Calculated properties

We ran LAK on r2SCAN geometries on a Zn atom (neighbours O at 1.87, 1.90, 1.96 and 2.32 Å; nearest metal Ga at 3.08 Å; 3.24 Å from the defect) at an O vacancy holding one H (charge 0; as H on metal; the missing O was bonded to 1 In, 1 Ga and 1 Zn; nearest metals Ga at 1.8 Å, Zn at 2.1 Å, In at 2.5 Å, Zn at 2.7 Å and Zn at 3.2 Å) in amorphous InGaZnO4 (remark: a learned potential made the glass; it may ionize in a larger cell; this form is never the stable one in HSE06) and found that its s-orbital spin population in the atom's PAW sphere is 0.006 electrons, its p component of the local spin magnetization in the PAW sphere is 0.005 electrons and its d-projected spin population within the atomic PAW sphere is 0.002 electrons.